Ca1 Pb4 S5 in Immm; SG4; hole conductivity effective mass (directional harmonic mean): 0.202 mₑ
Ge1 Se1 in R-3m, nanosheet, 2-layer; rVV10; hole conductivity effective mass (directional harmonic mean): 0.311 mₑ
Be1 Hg6 Mg1 S8 in F-43m; PBEsol; hole conductivity effective mass (directional harmonic mean): 0.803 mₑ; enthalpy of mixing ΔH_mix from the P-43m end members BeHg3S4 and MgHg3S4: 16.74 meV/atom
CdS in Cm; r2SCAN; hole conductivity effective mass (directional harmonic mean): 0.370 mₑ; vs measured: CdS (P63mc): hole mass 0.8 m_e (density-of-states)